Relaxed structures from a DFT study of Hf on Ga's site near the interface of amorphous Al2O3 on amorphous InGa3Zn2O8

They can include metastable forms and reference structures, such as a clean host or a free molecule. Learned potentials proposed many of the starting structures, and made any amorphous part.

A periodic cell (Al52Ga29HfIn10O158Zn20, net moment 1 μB), relaxed in r2SCAN:
270
Lattice="11 0 0 0 11 0 0 0 25.3497" pbc="T T T"
Ga 8.35 3.913 0.226
O 7.862 9.387 0.202
O 0.271 9.901 0.265
In 2.494 3.905 0.447
Zn 7.575 0.344 0.727
Zn 3.587 0.675 0.685
O 5.58 7.191 0.688
Ga 9.575 9.093 0.917
Ga 5.524 5.234 0.964
Ga 3.426 7.348 1.002
O 8.941 5.471 1.135
O 5.776 3.198 1.204
O 3.668 5.473 1.152
O 1.503 7.729 1.185
In 10.978 6.189 1.254
O 8.966 2.822 1.596
O 2.98 2.284 1.671
Zn 10.911 2.852 1.702
O 3.287 10.08 1.702
O 0.346 0.971 1.759
Zn 1.428 9.718 1.893
O 8.975 10.559 2.118
O 6.266 0.363 2.178
O 0.793 4.448 2.301
O 9.852 7.801 2.309
Ga 6.028 2.106 2.622
Zn 8.285 6.412 2.744
O 5.998 5.519 2.792
O 3.922 7.812 2.779
O 7.238 8.012 3.053
Ga 10.269 0.373 3.17
Zn 8.705 3.676 3.271
Ga 5.614 7.294 3.342
Ga 3.845 9.85 3.429
Ga 2.819 2.014 3.457
In 7.28 10.021 3.47
O 0.372 9.831 3.591
O 0.932 6.71 3.828
O 7.272 2.479 3.935
O 4.638 2.554 3.864
Zn 4.769 4.593 3.915
Ga 10.699 8.072 3.942
O 2.864 0.335 4.103
Ga 1.257 4.805 4.061
O 10.001 1.896 4.247
O 8.726 5.26 4.277
Zn 2.768 7.135 4.316
O 5.411 9.754 4.381
O 1.746 2.948 4.574
O 3.093 5.22 4.672
O 8.687 10.706 4.894
O 2.946 8.905 5.028
Zn 1.603 10.345 5.113
Ga 8.309 1.547 5.197
O 5.176 7.218 5.168
Ga 5.48 2.466 5.566
O 5.894 4.278 5.625
O 10.036 8.014 5.621
Zn 10.717 2.911 5.847
O 0.513 4.714 5.806
Ga 4.614 8.848 5.965
O 6.649 1.148 6.087
In 7.821 5.009 6.179
Zn 4.818 5.875 6.437
O 8.755 2.89 6.487
In 2.447 3.899 6.524
Zn 10.758 6.351 6.566
O 4.035 2.441 6.733
In 9.135 9.594 6.679
O 0.59 10.312 6.699
O 4.526 10.445 6.979
O 7.096 9.182 7.183
O 0.97 2.486 7.428
O 1.355 7.058 7.445
Ga 6.303 10.822 7.363
O 9.193 5.779 7.468
Zn 1.558 0.629 7.706
O 6.347 6.014 7.667
O 3.657 5.104 7.773
O 4.233 8.035 7.78
Ga 0.881 8.754 7.762
O 8.884 0.275 8.064
Ga 4.438 1.925 8.447
In 8.04 2.223 8.463
O 10.135 8.848 8.453
O 6.127 1.175 8.685
Zn 2.874 6.714 8.707
Ga 3.87 9.776 8.664
In 6.213 7.847 8.755
O 3.145 0.73 8.888
Ga 5.472 4.834 8.948
O 2.055 9.478 8.933
O 7.15 4 9.13
Ga 0.398 2.739 9.199
Zn 8.842 5.065 9.182
O 9.675 3.217 9.537
O 5.489 9.713 9.621
O 0.278 0.897 9.726
O 4.515 3.297 9.666
Ga 9.626 10.954 9.764
O 1.605 3.976 9.859
Ga 9.545 7.941 9.921
O 4.914 6.309 9.987
O 7.78 7.523 10.064
Zn 1.902 -0.001 10.341
O 9.995 6.219 10.395
Zn 6.313 0.242 10.542
O 8.223 0.987 10.568
O 2.063 6.921 10.624
Ga 3.094 3.365 10.817
O 9.96 9.511 10.97
In 0.705 5.402 11.209
O 3.022 9.814 11.336
O 2.475 1.766 11.518
Zn 7.959 6.259 11.573
In 9.152 2.581 11.657
Ga 4.54 6.32 11.777
Ga 2.268 8.273 11.88
O 5.367 1.005 12.088
O 10.973 3.533 12.104
O 8.2 4.449 12.143
O 3.594 4.664 12.057
O 6.194 6.872 12.446
Zn 3.665 0.228 12.484
O 10.301 1.014 12.817
Ga 1.065 1.579 12.758
Ga 10.081 9.22 12.808
O 3.586 7.449 12.947
O 8.848 7.798 12.902
O 0.774 8.388 13.086
O 0.606 5.686 13.331
Ga 6.211 1.879 13.421
O 1.973 0.092 13.492
O 8.055 2.12 13.651
O 6.003 3.691 13.731
Hf 7.07 8.108 13.741
Zn 4.083 4.084 13.784
Al 7.827 4.124 13.826
Al 0.132 4.084 13.864
O 6.652 10.005 13.855
O 1.36 2.809 14.05
Al 0.699 7.093 14.332
O 9.699 10.012 14.445
Ga 9.455 0.942 14.577
O 9.509 4.089 14.636
O 7.482 5.727 14.741
Al 3.745 7.485 14.764
O 4.186 5.674 15.024
O 5.54 1.365 15.137
O 3.381 9.273 15.106
Al 2.038 10.48 15.11
O 5.665 7.566 15.17
O 2.116 6.824 15.292
O 10.346 7.304 15.448
Al 6.496 10.866 15.374
O 3.312 3.416 15.538
Al 5.846 5.753 15.669
Al 1.508 2.509 15.818
Al 8.803 6.454 15.769
O 8.104 0.349 15.949
O 10.556 1.919 15.872
O 0.846 4.304 15.897
Al 2.545 5.136 15.874
O 8.123 8.187 15.866
O 2.331 0.949 16.047
Al 9.973 9.036 15.978
O 0.712 9.677 16.019
Al 4.817 2.685 16.182
Al 9.841 3.555 16.401
O 5.859 4.112 16.5
O 5.745 9.798 16.526
Al 4.08 9.353 16.748
Al 6.496 8.168 16.801
O 8.142 2.859 16.981
O 9.01 5.162 16.958
O 6.734 6.348 17.202
O 4.169 7.671 17.152
Al 7.358 4.393 17.422
Al 8.041 1.201 17.506
O 2.661 5.315 17.621
O 4.388 1.946 17.679
Al 1.21 9.642 17.746
O 2.948 10.207 17.66
O 1.626 2.572 17.774
Al 2.762 1.032 17.92
O 10.203 9.127 18.02
O 10.398 3.47 18.204
Al 2.934 6.987 18.189
O 1.461 7.974 18.217
O 6.607 0.602 18.334
Al 1.282 4.342 18.345
O 9.448 0.83 18.499
Al 0.009 1.811 18.547
O 6.958 8.534 18.468
O 0.964 0.213 18.573
O 0.2 5.731 18.56
Al 10.839 7.428 18.944
Al 9.555 5.055 18.97
Al 7.334 6.826 18.967
O 7.601 4.782 19.124
O 9.083 6.871 19.071
Al 5.212 1.549 19.23
Al 9.539 10.251 19.333
Al 6.459 10.053 19.412
O 4.804 9.347 19.647
O 3.468 0.934 19.678
O 3.508 6.807 19.822
O 6.047 2.904 20.133
O 1.949 4.256 20.08
O 6.018 6.431 20.088
O 8.055 10.098 20.227
O 0.56 1.899 20.251
Al 1.079 0.147 20.472
O 5.791 0.455 20.627
Al 6.205 4.692 20.553
O 2.185 9.734 20.576
O 9.878 4.705 20.683
O 0.283 7.482 20.661
Al 4.981 7.831 20.652
Al 3.861 10.46 20.685
O 10.538 10.301 20.751
Al 3.009 5.491 20.855
Al 1.379 3.033 21.259
O 4.438 4.584 21.389
Al 6.653 1.804 21.497
Al 1.815 8.153 21.538
Al 0.128 5.828 21.561
O 6.357 8.591 21.568
O 3.677 8.234 21.894
Al 7.698 9.585 21.896
O 8.331 2.354 21.965
O 7.26 4.887 22.036
O 1.88 6.257 21.964
Al 8.945 4.221 22.151
O 1.092 0.4 22.264
O 2.757 2.448 22.258
O 0.493 3.99 22.407
O 3.995 10.938 22.484
Al 10.709 10.179 22.589
Al 4.199 3.389 22.679
O 9.183 9.062 22.714
O 7.181 0.121 22.836
O 5.695 2.462 22.845
O 9.84 6.04 22.765
Al 2.558 0.822 23.05
O 0.898 8.83 23.029
Al 6.638 5.778 23.45
O 5.065 6.395 23.372
Al 8.53 1.385 23.468
Al 4.281 7.916 23.494
Al 5.453 10.819 23.534
Al 9.31 7.48 23.557
O 10.024 0.485 23.863
O 9.311 3.758 23.936
O 7.638 7.125 24.04
Al 0.077 3.966 24.085
O 5.461 9.151 24.127
O 4.088 3.497 24.433
O 2.949 8.022 24.634
O 2.144 0.554 24.7
Al 5.746 2.606 24.778
O 6.679 4.589 24.823
Al 1.121 8.392 24.781
O 5.154 0.878 24.902
O 7.569 1.924 24.864
O 0.955 5.175 24.995
O 10.335 7.707 24.983
O 0.547 2.595 25.088
Al 6.645 8.213 25.074
Al 0.437 0.754 25.239

A periodic cell (Al52Ga29HfIn10O158Zn20, net moment 1 μB), relaxed in r2SCAN:
270
Lattice="11 0 0 0 11 0 0 0 25.3497" pbc="T T T"
Ga 8.345 3.904 0.216
O 7.855 9.383 0.204
O 0.269 9.898 0.26
In 2.49 3.902 0.435
Zn 7.563 0.342 0.717
Zn 3.586 0.679 0.681
O 5.578 7.185 0.692
Ga 9.57 9.093 0.914
Ga 5.521 5.231 0.96
Ga 3.418 7.34 1.003
O 8.929 5.465 1.134
O 5.768 3.198 1.198
O 3.663 5.466 1.154
In 10.966 6.185 1.249
O 1.495 7.723 1.189
O 8.964 2.819 1.591
O 0.344 0.973 1.75
O 2.974 2.289 1.669
Zn 10.91 2.854 1.692
O 3.283 10.087 1.704
Zn 1.425 9.716 1.886
O 8.97 10.559 2.114
O 6.258 0.365 2.174
O 0.778 4.452 2.305
O 9.845 7.801 2.31
Ga 6.022 2.108 2.617
Zn 8.277 6.417 2.736
O 5.993 5.517 2.79
O 3.916 7.814 2.776
O 7.23 8.014 3.054
Ga 10.267 0.376 3.158
Zn 8.696 3.688 3.255
Ga 5.607 7.292 3.334
Ga 3.84 9.858 3.43
Ga 2.811 2.018 3.454
In 7.273 10.023 3.461
O 0.367 9.833 3.586
O 0.927 6.715 3.84
O 7.268 2.486 3.925
O 4.633 2.556 3.861
Zn 4.757 4.593 3.905
Ga 10.693 8.075 3.94
O 2.858 0.342 4.106
Ga 1.25 4.811 4.061
O 10.001 1.89 4.244
O 8.725 5.266 4.269
Zn 2.765 7.14 4.314
O 5.405 9.767 4.384
O 1.74 2.953 4.573
O 3.088 5.223 4.671
O 8.671 10.71 4.89
O 2.94 8.911 5.027
Zn 1.595 10.35 5.11
Ga 8.307 1.553 5.184
O 5.17 7.225 5.163
Ga 5.474 2.474 5.561
O 5.891 4.285 5.618
O 10.034 8.023 5.622
Zn 10.719 2.909 5.838
O 0.51 4.717 5.809
Ga 4.607 8.855 5.962
O 6.649 1.163 6.087
In 7.82 5.015 6.168
Zn 4.817 5.877 6.427
O 8.753 2.902 6.471
In 2.443 3.901 6.525
Zn 10.755 6.355 6.56
O 4.033 2.446 6.735
In 9.127 9.601 6.669
O 0.586 10.32 6.698
O 4.519 10.454 6.98
O 7.09 9.189 7.185
O 0.967 2.486 7.423
Ga 6.298 10.83 7.351
O 9.183 5.795 7.461
O 1.337 7.068 7.462
Zn 1.56 0.632 7.709
O 6.343 6.02 7.662
O 3.656 5.111 7.766
O 4.227 8.044 7.776
Ga 0.871 8.767 7.766
O 8.884 0.288 8.042
Ga 4.438 1.93 8.448
In 8.033 2.225 8.438
O 10.124 8.887 8.466
O 6.124 1.172 8.684
Zn 2.878 6.726 8.693
Ga 3.866 9.785 8.665
In 6.208 7.851 8.752
O 3.143 0.742 8.9
Ga 5.468 4.84 8.94
O 2.049 9.495 8.932
O 7.145 4 9.125
Ga 0.39 2.743 9.193
Zn 8.836 5.066 9.169
O 9.661 3.213 9.514
O 5.476 9.707 9.631
O 0.274 0.901 9.72
O 4.517 3.303 9.666
Ga 9.631 10.938 9.735
O 1.613 3.982 9.832
Ga 9.537 7.948 9.921
O 4.912 6.314 9.982
O 7.775 7.524 10.064
Zn 1.893 0.012 10.349
O 9.996 6.224 10.374
Zn 6.311 0.234 10.539
O 8.223 0.962 10.555
O 2.071 6.944 10.614
Ga 3.093 3.375 10.811
O 9.965 9.512 10.974
In 0.72 5.426 11.164
O 3.006 9.83 11.348
O 2.472 1.792 11.543
In 9.128 2.56 11.63
Zn 7.959 6.258 11.575
Ga 4.542 6.326 11.772
Ga 2.266 8.282 11.888
O 10.968 3.528 12.012
O 5.364 1.01 12.08
O 8.225 4.449 12.149
O 3.581 4.677 12.052
O 6.195 6.868 12.445
Zn 3.663 0.241 12.488
O 10.303 1.054 12.834
Ga 1.072 1.602 12.79
Ga 10.078 9.208 12.808
O 3.586 7.451 12.943
O 8.843 7.792 12.895
O 0.773 8.381 13.094
O 0.56 5.684 13.308
Ga 6.201 1.885 13.415
O 1.971 0.117 13.506
O 8.044 2.123 13.646
O 6 3.7 13.712
Al 0.041 4.076 13.721
Hf 7.068 8.113 13.74
Zn 4.08 4.095 13.778
Al 7.824 4.119 13.826
O 6.649 10.009 13.846
O 1.283 2.877 14.082
Al 0.679 7.077 14.332
O 9.697 10.014 14.435
Ga 9.452 0.946 14.584
O 9.521 4.074 14.634
O 7.487 5.722 14.738
Al 3.736 7.476 14.758
O 4.189 5.673 15.027
O 5.535 1.368 15.129
O 3.36 9.263 15.102
Al 2.025 10.483 15.118
O 5.659 7.564 15.16
O 2.105 6.792 15.275
O 10.33 7.301 15.45
Al 6.495 10.87 15.366
O 3.305 3.412 15.522
Al 5.851 5.749 15.662
Al 1.475 2.51 15.847
Al 8.78 6.464 15.795
O 8.104 0.344 15.945
O 10.552 1.907 15.888
Al 2.56 5.126 15.898
O 8.108 8.198 15.859
O 2.322 0.956 16.043
Al 9.963 9.038 15.976
O 0.699 9.678 16.021
O 0.875 4.284 16.123
Al 4.808 2.681 16.179
Al 9.857 3.553 16.414
O 5.858 4.107 16.492
O 5.733 9.805 16.512
Al 4.07 9.361 16.737
Al 6.469 8.168 16.798
O 8.14 2.848 16.971
O 9.007 5.149 16.952
O 6.744 6.349 17.187
O 4.186 7.684 17.155
Al 7.358 4.376 17.418
Al 8.042 1.194 17.506
O 2.713 5.327 17.637
O 4.383 1.942 17.676
Al 1.199 9.635 17.75
O 2.936 10.208 17.652
O 1.62 2.529 17.811
Al 2.756 1.028 17.93
O 10.197 9.115 18.019
O 10.371 3.45 18.226
Al 1.262 4.345 18.246
Al 2.951 6.997 18.197
O 1.465 7.968 18.21
O 6.603 0.596 18.327
O 9.439 0.817 18.507
O 0.189 5.729 18.542
O 6.949 8.533 18.459
O 0.947 0.191 18.594
Al 0.002 1.802 18.573
Al 10.837 7.418 18.936
Al 9.554 5.045 18.972
Al 7.33 6.825 18.96
O 7.591 4.777 19.117
O 9.077 6.865 19.064
Al 5.209 1.542 19.227
Al 9.536 10.237 19.337
Al 6.456 10.053 19.407
O 3.474 0.92 19.677
O 4.806 9.342 19.656
O 3.508 6.821 19.834
O 1.927 4.26 20.044
O 6.042 2.903 20.126
O 6.014 6.431 20.081
O 8.048 10.077 20.227
O 0.545 1.878 20.276
Al 1.065 0.13 20.485
Al 6.197 4.691 20.544
O 5.801 0.454 20.625
O 2.18 9.723 20.576
O 9.868 4.704 20.685
O 0.28 7.473 20.654
Al 4.979 7.827 20.663
Al 3.852 10.448 20.69
Al 2.994 5.479 20.826
O 10.526 10.285 20.763
Al 1.377 3.044 21.233
O 4.428 4.582 21.374
Al 6.648 1.809 21.491
Al 1.814 8.14 21.536
Al 0.128 5.821 21.556
O 6.352 8.574 21.589
O 3.674 8.242 21.902
Al 7.691 9.575 21.899
O 8.325 2.35 21.964
O 7.251 4.885 22.031
O 1.882 6.249 21.953
Al 8.935 4.218 22.147
O 2.748 2.445 22.242
O 1.09 0.371 22.277
O 0.499 3.993 22.398
O 3.994 10.941 22.483
Al 10.703 10.162 22.597
Al 4.189 3.387 22.666
O 9.175 9.054 22.723
O 7.179 0.111 22.843
O 5.688 2.463 22.838
O 9.842 6.036 22.766
Al 2.554 0.824 23.046
O 0.888 8.807 23.03
Al 6.631 5.774 23.445
O 5.057 6.39 23.377
Al 8.523 1.375 23.463
Al 4.276 7.913 23.497
Al 5.449 10.814 23.534
Al 9.306 7.471 23.558
O 10.017 0.48 23.866
O 9.309 3.759 23.93
O 7.633 7.116 24.044
Al 0.075 3.97 24.074
O 5.452 9.149 24.136
O 4.079 3.493 24.422
O 2.944 8.016 24.639
O 2.145 0.561 24.7
Al 5.741 2.609 24.767
O 6.672 4.582 24.816
Al 1.116 8.382 24.781
O 5.155 0.878 24.901
O 7.566 1.926 24.859
O 0.95 5.176 24.993
O 10.327 7.702 24.988
O 0.544 2.598 25.08
Al 6.64 8.207 25.074
Al 0.434 0.754 25.23

A periodic cell (Al52Ga29HfIn10O158Zn20, charge +1), relaxed in r2SCAN:
270
Lattice="11 0 0 0 11 0 0 0 25.3497" pbc="T T T"
Ga 8.346 3.899 0.229
O 7.854 9.382 0.22
O 0.266 9.9 0.276
In 2.499 3.903 0.438
Zn 7.55 0.332 0.717
Zn 3.584 0.678 0.679
O 5.591 7.194 0.727
Ga 9.571 9.09 0.922
Ga 5.527 5.235 0.963
Ga 3.419 7.34 1.008
O 5.779 3.194 1.21
O 3.669 5.468 1.165
O 8.932 5.457 1.156
In 10.965 6.185 1.245
O 1.496 7.723 1.196
O 8.961 2.814 1.612
O 2.977 2.289 1.675
Zn 10.909 2.861 1.692
O 3.283 10.097 1.719
O 0.348 0.981 1.756
Zn 1.431 9.707 1.891
O 8.969 10.552 2.136
O 6.263 0.358 2.189
O 0.77 4.458 2.321
O 9.849 7.795 2.318
Ga 6.027 2.102 2.623
O 5.997 5.512 2.8
Zn 8.284 6.412 2.754
O 3.913 7.818 2.785
O 7.241 8.002 3.1
Ga 10.277 0.376 3.152
Zn 8.677 3.69 3.263
Ga 5.606 7.289 3.328
Ga 3.842 9.862 3.441
Ga 2.814 2.015 3.456
In 7.276 10.015 3.472
O 0.369 9.832 3.591
O 4.636 2.554 3.867
Zn 4.758 4.589 3.904
O 0.933 6.716 3.87
Ga 10.698 8.075 3.945
O 7.263 2.471 3.953
O 2.862 0.346 4.124
Ga 1.251 4.813 4.071
O 10.007 1.861 4.271
O 8.722 5.252 4.294
Zn 2.775 7.139 4.327
O 5.405 9.772 4.398
O 1.742 2.947 4.581
O 3.093 5.213 4.682
O 8.649 10.693 4.927
O 2.936 8.914 5.04
Zn 1.591 10.352 5.11
Ga 8.315 1.538 5.203
O 5.151 7.226 5.163
Ga 5.494 2.471 5.557
O 5.898 4.284 5.628
O 10.035 8.018 5.627
Zn 10.729 2.901 5.84
O 0.519 4.705 5.824
Ga 4.602 8.854 5.968
O 6.66 1.171 6.126
In 7.817 5.002 6.19
Zn 4.811 5.876 6.425
O 8.771 2.881 6.494
In 2.455 3.886 6.516
Zn 10.755 6.348 6.56
O 4.052 2.448 6.733
In 9.127 9.587 6.686
O 0.57 10.318 6.69
O 4.523 10.448 6.99
O 7.095 9.186 7.207
O 0.981 2.473 7.435
O 1.352 7.062 7.438
Ga 6.296 10.822 7.368
O 9.19 5.777 7.467
Zn 1.551 0.605 7.727
O 6.333 6.025 7.662
Ga 0.873 8.755 7.744
O 3.65 5.104 7.764
O 4.22 8.042 7.795
O 8.895 0.271 8.074
Ga 4.446 1.928 8.444
O 10.132 8.837 8.443
In 8.042 2.212 8.456
O 6.129 1.17 8.699
Zn 2.864 6.71 8.701
Ga 3.864 9.783 8.675
In 6.199 7.847 8.763
O 3.151 0.745 8.892
Ga 5.465 4.837 8.935
O 2.035 9.524 8.899
O 7.147 3.995 9.078
Ga 0.398 2.742 9.196
Zn 8.837 5.064 9.183
O 9.673 3.213 9.53
O 5.486 9.715 9.629
O 0.279 0.903 9.725
O 4.515 3.304 9.658
Ga 9.629 10.963 9.772
O 1.603 3.977 9.854
Ga 9.541 7.937 9.912
O 4.914 6.302 9.987
O 7.78 7.508 10.046
Zn 1.91 0.021 10.349
O 9.998 6.217 10.38
Zn 6.309 0.245 10.548
O 8.226 0.996 10.565
O 2.041 6.927 10.602
Ga 3.094 3.366 10.812
O 9.952 9.513 10.954
In 0.7 5.4 11.213
O 3.022 9.806 11.31
O 2.474 1.765 11.504
Zn 7.965 6.272 11.583
In 9.162 2.583 11.665
Ga 4.553 6.312 11.781
Ga 2.265 8.267 11.868
O 3.592 4.662 12.05
O 5.361 1.004 12.084
O 10.978 3.537 12.104
O 8.196 4.449 12.12
O 6.199 6.879 12.441
Zn 3.67 0.208 12.484
O 10.307 1.007 12.797
Ga 1.07 1.576 12.756
Ga 10.078 9.222 12.797
O 3.583 7.447 12.928
O 8.841 7.807 12.871
O 0.768 8.387 13.064
O 0.602 5.692 13.319
Ga 6.209 1.879 13.417
O 1.977 0.081 13.476
O 8.055 2.113 13.624
O 6.004 3.694 13.705
Hf 7.073 8.12 13.745
Zn 4.08 4.081 13.782
Al 7.826 4.134 13.81
O 6.648 10.015 13.845
Al 0.146 4.089 13.882
O 1.38 2.807 14.032
Al 0.692 7.099 14.325
O 9.694 10.014 14.429
Ga 9.452 0.942 14.567
O 9.502 4.08 14.618
O 7.482 5.735 14.724
Al 3.742 7.488 14.749
O 4.183 5.677 15.007
O 5.539 1.371 15.128
O 3.38 9.274 15.092
Al 2.038 10.482 15.103
O 5.657 7.57 15.157
O 2.113 6.832 15.277
O 10.334 7.31 15.434
Al 6.494 10.87 15.37
O 3.313 3.421 15.532
Al 5.845 5.756 15.657
O 10.555 1.922 15.845
Al 1.514 2.514 15.806
O 0.843 4.312 15.844
Al 8.79 6.462 15.775
O 8.104 0.352 15.939
Al 2.541 5.144 15.863
O 8.111 8.197 15.851
O 2.332 0.952 16.034
Al 9.968 9.042 15.973
O 0.708 9.68 16.006
Al 4.815 2.688 16.18
Al 9.827 3.549 16.39
O 5.86 4.116 16.484
O 5.739 9.802 16.518
Al 4.075 9.355 16.738
Al 6.48 8.169 16.799
O 9.008 5.158 16.945
O 8.136 2.856 16.971
O 4.175 7.674 17.148
O 6.74 6.351 17.186
Al 7.355 4.393 17.415
Al 8.04 1.2 17.501
O 2.653 5.318 17.609
O 2.943 10.209 17.649
O 4.386 1.948 17.675
Al 1.204 9.644 17.737
O 1.624 2.58 17.758
Al 2.76 1.033 17.915
O 10.201 9.132 18.008
O 10.394 3.468 18.19
Al 2.935 6.989 18.184
O 1.459 7.975 18.207
O 6.605 0.604 18.328
Al 1.292 4.341 18.359
O 9.447 0.829 18.493
Al 0.006 1.812 18.545
O 6.955 8.535 18.46
O 0.966 0.218 18.566
O 0.204 5.726 18.562
Al 10.842 7.426 18.938
Al 9.555 5.052 18.965
Al 7.336 6.828 18.961
O 7.599 4.785 19.116
O 9.086 6.871 19.054
Al 5.21 1.554 19.228
Al 9.535 10.249 19.329
Al 6.458 10.058 19.403
O 3.468 0.935 19.673
O 4.807 9.349 19.651
O 3.507 6.805 19.817
O 6.042 2.911 20.133
O 1.959 4.252 20.083
O 6.02 6.435 20.084
O 0.563 1.901 20.245
O 8.05 10.09 20.225
Al 1.079 0.147 20.467
O 5.793 0.461 20.625
Al 6.205 4.698 20.553
O 2.188 9.736 20.579
O 9.873 4.707 20.68
O 0.28 7.486 20.656
Al 4.981 7.833 20.652
O 10.538 10.301 20.745
Al 3.863 10.467 20.683
Al 3.01 5.495 20.858
Al 1.38 3.03 21.261
O 4.441 4.595 21.401
Al 6.651 1.811 21.495
Al 1.814 8.152 21.536
Al 0.123 5.832 21.555
O 6.35 8.582 21.587
O 3.675 8.218 21.897
Al 7.694 9.58 21.895
O 8.33 2.354 21.971
O 7.259 4.889 22.038
O 1.873 6.256 21.962
Al 8.945 4.221 22.152
O 1.089 0.402 22.261
O 2.758 2.448 22.262
O 0.486 3.985 22.405
O 3.995 10.935 22.486
Al 10.707 10.178 22.584
Al 4.2 3.389 22.681
O 9.181 9.062 22.715
O 7.181 0.114 22.844
O 5.695 2.461 22.85
O 9.841 6.04 22.766
Al 2.557 0.819 23.047
O 0.895 8.83 23.032
O 5.064 6.393 23.421
Al 8.526 1.375 23.467
Al 6.639 5.775 23.455
Al 4.277 7.915 23.499
Al 5.452 10.813 23.535
Al 9.308 7.479 23.555
O 10.024 0.482 23.868
O 9.309 3.766 23.945
Al 0.075 3.968 24.083
O 7.639 7.121 24.051
O 5.454 9.148 24.141
O 4.091 3.492 24.437
O 2.946 8.022 24.646
O 2.142 0.551 24.7
Al 5.748 2.604 24.778
O 6.679 4.585 24.831
Al 1.117 8.391 24.782
O 5.163 0.872 24.911
O 7.574 1.923 24.87
O 0.956 5.172 25.001
O 10.33 7.704 24.989
O 0.548 2.598 25.09
Al 6.64 8.206 25.078
Al 0.434 0.753 25.233
